Computed values

When Cr2Fe4CoRu (P-4m2) (m/n superlattice, m = 1, n = 1) is calculated with DFT-PBEsol (remark: doubtful: the cells may be in different spin or electronic states, so their differences needn't come from the stated change), the density of states within about 0.4 eV of the Fermi level is 1.266 states/eV per atom, the spin polarisation near the Fermi level is 4.60 % and the largest spin moment on one atom is 1.350 μB.
When Au2NiGa (I4/mmm) is calculated with optB88-vdW, the density of states within about 0.4 eV of the Fermi level is 0.521 states/eV per atom.
We ran TPSS on VFePt2 (P4/mmm) (remark: doubtful: the run may have ended in a false, metastable or unconverged electronic or spin state) and found that its density of states within about 0.4 eV of the Fermi level is 1.133 states/eV per atom, its spin polarisation near the Fermi level is 31.46 % and its largest spin moment on one atom is 0.515 μB.
We ran WC on CoSnPb (P4/mbm) (m/n superlattice, m = 1, n = 1) and found that its density of states within about 0.4 eV of the Fermi level is 0.786 states/eV per atom.